Calculated properties

Q: What does r2SCAN+rVV10 give for a parallel bilayer of GaSe-type InS on SnSe2 with its upper layer shifted 1/6 of the cell's long diagonal from AbC CaaC stacking (sites lettered from the bottom, anions in capitals, strained to a common lattice, AbC AbbA is at 1/3) (remark: not checked against measurements)?
A: The energy relative to AbC AbbA stacking is 51.20 meV per unit cell, the perpendicular distance between facing atomic planes of neighbouring layers is 3.507 Å and the electrostatic potential jump from the vacuum below to the vacuum above is 7.2 mV.

Task: estimate the LDA result for a bilayer of GaSe-type Ga2SeTe (Te-Ga-Ga-Se from the bottom) on ZrSe2 in AbC BccB stacking (atomic planes listed from the bottom, A/B/C for anions, layers strained to share one in-plane unit cell) (remark: not checked against measurements; rough, as the gap is nearly or fully closed).
Answer: energy relative to AbC AbbA stacking 25.35 meV per unit cell, perpendicular distance between facing atomic planes of neighbouring layers 3.157 Å, electrostatic potential jump from the vacuum below to the vacuum above 73.5 mV, wavenumber of the rigid-layer shear mode 11.7 cm-1 and wavenumber of the rigid-layer breathing mode 29.6 cm-1

Q: What does r2SCAN+rVV10 give for a bilayer of GaSe-type Ga2SeTe (Se-Ga-Ga-Te from the bottom) on SnSe2 with its upper layer shifted 5/12 of the cell's long diagonal from AbC CaaC stacking (bottom-to-top lettering, capital letters mark anions, one common strained lattice for all layers, AbC AbbA registry at 1/3) (remark: not checked against measurements)?
A: The energy relative to AbC AbbA stacking is 10.82 meV per unit cell, the perpendicular distance between facing atomic planes of neighbouring layers is 3.230 Å and the electrostatic potential jump from the vacuum below to the vacuum above is 416.8 mV.

Q: What does HSE06-D3(BJ) on r2SCAN+rVV10 geometries give for a bilayer of GaSe-type Ga2SSe (Se-Ga-Ga-S from the bottom) on ZrS2 in AbC CaaC stacking (atomic planes listed from the bottom, A/B/C for anions, layers strained to share one in-plane unit cell) (remark: not checked against measurements; sensitive to the layer spacing, which this method didn't relax)?
A: The energy relative to AbC AbbA stacking is 110.91 meV per unit cell.

Q: What does r2SCAN+rVV10 give for a parallel bilayer of GaSe-type AlSe on ZrS2 midway between AbC AbbA and AbC BccB stacking (atomic planes listed from the bottom, A/B/C for anions, layers strained to share one in-plane unit cell) (remark: not checked against measurements)?
A: The energy relative to AbC AbbA stacking is 18.00 meV per unit cell, the perpendicular distance between facing atomic planes of neighbouring layers is 3.290 Å and the electrostatic potential jump from the vacuum below to the vacuum above is 93.0 mV.

Q: What does rev-vdW-DF2 give for a bilayer of GaSe-type Ga2SSe (Se-Ga-Ga-S from the bottom) on PtSe2 in AbC CaaC stacking (atomic planes listed from the bottom, A/B/C for anions, layers strained to share one in-plane unit cell) (remark: not checked against measurements; sensitive to the choice of valence shells)?
A: The energy relative to AbC AbbA stacking is 75.04 meV per unit cell and the perpendicular distance between facing atomic planes of neighbouring layers is 3.774 Å.